{"compound": "TaIrO₄", "space_group": "No. 14", "method": "MACE-MPA-0 (machine-learned potential)", "shear modulus (Hill average) [GPa]": 91.30, "Young's modulus (Hill average) [GPa]": 245.4}
{"compound": "TiGe", "space_group": "No. 225", "method": "MACE-MPA-0 (machine-learned potential)", "shear modulus (Hill average) [GPa]": 45.38, "Young's modulus (Hill average) [GPa]": 121.8, "elastic constant C11 [GPa]": 304.9, "elastic constant C12 [GPa]": 39.50, "elastic constant C44 [GPa]": 17.68, "Poisson's ratio (Hill average)": 0.341}
{"compound": "Ga2AlP2As", "space_group": "P3m1", "method": "PET-OMAD-S (machine-learned potential)", "shear modulus (Hill average) [GPa]": 41.29, "Young's modulus (Hill average) [GPa]": 104.6, "elastic constant C11 [GPa]": 138.5, "elastic constant C12 [GPa]": 47.87, "elastic constant C13 [GPa]": 38.11, "elastic constant C33 [GPa]": 147.2}
{"compound": "ScYTa₂O₈", "space_group": "No. 5", "method": "SevenNet-l3i5+D3(BJ) (machine-learned potential)", "shear modulus (Hill average) [GPa]": 65.17, "Young's modulus (Hill average) [GPa]": 172.0}
{"compound": "In2PAs", "space_group": "P-4m2", "method": "GFN1-xTB (tight binding)", "shear modulus (Hill average) [GPa]": 17.16, "Young's modulus (Hill average) [GPa]": 47.00, "elastic constant C11 [GPa]": 85.98, "elastic constant C12 [GPa]": 42.18, "elastic constant C13 [GPa]": 51.71, "elastic constant C33 [GPa]": 78.24}
{"compound": "AlBNSb", "space_group": "No. 187", "method": "PET-MAD-S 1.6+D3(BJ) (machine-learned potential)", "shear modulus (Hill average) [GPa]": 28.26, "Young's modulus (Hill average) [GPa]": 74.20, "elastic constant C11 [GPa]": 333.2, "elastic constant C12 [GPa]": 147.3, "elastic constant C13 [GPa]": 4.76, "elastic constant C33 [GPa]": 22.05}
{"compound": "GeSSe", "space_group": "No. 156", "method": "PET-OMAD-S+D3(BJ) (machine-learned potential)", "shear modulus (Hill average) [GPa]": 24.79, "Young's modulus (Hill average) [GPa]": 63.38, "elastic constant C11 [GPa]": 139.5, "elastic constant C12 [GPa]": 52.23, "elastic constant C13 [GPa]": 22.73, "elastic constant C33 [GPa]": 41.99}
{"compound": "Nb₆PtAl", "space_group": "No. 200", "method": "PET-OMAD-S (machine-learned potential)", "shear modulus (Hill average) [GPa]": 63.61, "Young's modulus (Hill average) [GPa]": 168.8, "elastic constant C11 [GPa]": 289.1, "elastic constant C12 [GPa]": 99.50, "elastic constant C44 [GPa]": 48.44, "Poisson's ratio (Hill average)": 0.327}
{"compound": "Li₈TiO₆", "space_group": "No. 185", "method": "PET-MAD-S 1.6 (machine-learned potential)", "shear modulus (Hill average) [GPa]": 57.76, "Young's modulus (Hill average) [GPa]": 140.2, "elastic constant C11 [GPa]": 151.3, "elastic constant C12 [GPa]": 49.70, "elastic constant C13 [GPa]": 46.89, "elastic constant C33 [GPa]": 144.2}
{"compound": "rock-salt zinc(II) oxide", "space_group": "No. 225", "method": "PBE", "shear modulus (Hill average) [GPa]": 60.29, "Young's modulus (Hill average) [GPa]": 161.1, "elastic constant C11 [GPa]": 215.4, "elastic constant C12 [GPa]": 137.6, "elastic constant C44 [GPa]": 80.89, "experiment": "ZnO (P63mc): Young's modulus 119 GPa (ceramic, 298 K, 0.5% porosity); ZnO (zincite, P63mc): shear modulus 44.2 GPa (polycrystal, 298 K, 99% dense, ultrasonic interferometry)"}
{"compound": "rock-salt gallium(III) arsenide", "system": "using the AlAs cell parameters", "method": "GFN1-xTB (tight binding)", "shear modulus (Hill average) [GPa]": 36.67, "Young's modulus (Hill average) [GPa]": 101.3, "elastic constant C11 [GPa]": 269.4, "elastic constant C12 [GPa]": 79.24, "elastic constant C44 [GPa]": 16.88, "Poisson's ratio (Hill average)": 0.382, "experiment": "unstrained GaAs (F-43m): Young's modulus 117 GPa, Poisson's ratio 0.24; unstrained GaAs (phase not stated): shear modulus 46.6 GPa (isotropic average)"}
{"compound": "Ba₂ZrNbO₆", "space_group": "No. 123", "method": "SevenNet-l3i5 (machine-learned potential)", "shear modulus (Hill average) [GPa]": 76.29, "Young's modulus (Hill average) [GPa]": 195.8, "elastic constant C11 [GPa]": 284.2, "elastic constant C12 [GPa]": 86.27, "elastic constant C13 [GPa]": 84.12, "elastic constant C33 [GPa]": 276.7}